Computed values

PBEsol run on 2-atom antimony nucleus on the surface of monolayer MoTe2, prior to any reaction with the substrate (remark: the same calculation in r2SCAN+rVV10 missed its lab check) finished: energy of the heaped or upright form less the flat-lying form = 0.05 eV